Formula & Space group & System & Theory & Result & experiment \\
\hline
CrPdGe & P-62m & - & DFT-r2SCAN & density ρ 8.25 g/cm3; energy relative to competing phases -11 meV/atom; atomisation energy per atom 4.11 eV per atom; N(E$_F$) 0.35 per eV per atom & - \\
IrNi$_2$O$_5$ & Pnna & - & r2SCAN+U & density ρ 8.07 g/cm3; energy relative to competing phases 110 meV/atom; N(E$_F$) 0.40 per eV per atom & - \\
Nb$_3$N$_4$ & C2/c & spin polarization neglected & DFT-r2SCAN & density ρ 6.92 g/cm3; atomisation energy per atom 6.69 eV per atom; N(E$_F$) 0.174 per eV per atom & - \\
Ti5V6O16 & R-3m & - & r2SCAN+U & density ρ 4.37 g/cm3; energy relative to competing phases 73 meV/atom; N(E$_F$) 0.10 per eV per atom & - \\
CdHgTeSe & R3m & - & r2SCAN+rVV10 & density ρ 6.83 g/cm3; energy relative to competing phases 41 meV/atom; atomisation energy per atom 2.22 eV per atom & - \\
SnFeNiMgSe$_4$ & Pmmm & - & r2SCAN+rVV10 & density ρ 5.44 g/cm3; energy relative to competing phases 105 meV/atom; atomisation energy per atom 3.81 eV per atom; N(E$_F$) 0.48 per eV per atom & - \\
ZrAl$_2$O$_5$ & Pbam & - & DFT-r2SCAN & density ρ 4.83 g/cm3; energy relative to competing phases 64 meV/atom; atomisation energy per atom 6.79 eV per atom & - \\
InSbTe & R-3m & - & r2SCAN+rVV10 & density ρ 5.74 g/cm3; energy relative to competing phases 35 meV/atom; atomisation energy per atom 2.91 eV per atom; N(E$_F$) 0.03 per eV per atom & - \\
tetragonal cobalt monoselenide & P4/nmm & - & DFT-r2SCAN & density ρ 5.92 g/cm3; energy relative to competing phases 94 meV/atom; atomisation energy per atom 3.84 eV per atom; N(E$_F$) 0.78 per eV per atom & CoSe (P63/mmc): density = 7.65 g/cm³ (288 to 298 K), cohesive energy = 721 kJ/mol (heats of formation) \\
Ga$_4$BaC$_5$ & Cmcm & - & r2SCAN+rVV10 & density ρ 5.05 g/cm3; energy relative to competing phases 307 meV/atom; atomisation energy per atom 5.25 eV per atom; N(E$_F$) 0.23 per eV per atom & - \\
RuSi$_3$ & P$\bar{1}$ & - & DFT-r2SCAN & density ρ 5.04 g/cm3; energy relative to competing phases 130 meV/atom; atomisation energy per atom 5.37 eV per atom; N(E$_F$) 0.11 per eV per atom & - \\
BiSbS & C2/m & - & r2SCAN+rVV10 & density ρ 7.12 g/cm3; energy relative to competing phases 25 meV/atom; atomisation energy per atom 3.04 eV per atom; N(E$_F$) 0.13 per eV per atom & - \\